Computed values

Ge₃SnZr₂O₉ [Cmmm, No. 65], under 12 GPa
functional: PBEsol
theoretical bandgap energy: 1.66 eV